Calculated properties

r2SCAN meta-GGA predicts that the cubic Ru₁₅Ti₁₆Te(210) surface [No. 225] has a surface energy of 2.6 J/m2.

r2SCAN meta-GGA gives triclinic V₇TaAl₆Ga₃Zn₁₄CuN₃₂ [No. 1] a formation energy of -0.8 eV/atom.

r2SCAN meta-GGA predicts that rhombohedral TlIn₂Ga₂O₁₀As [No. 148] has a density of 7.06 g/cm³, an energy above competing phases of 91 meV/atom and a cohesive energy of 4.31 eV/atom.

r2SCAN meta-GGA predicts that orthorhombic Hg₃Rh₅Fe₂Mn₂ [No. 47] has a volume of 16 Å³/atom.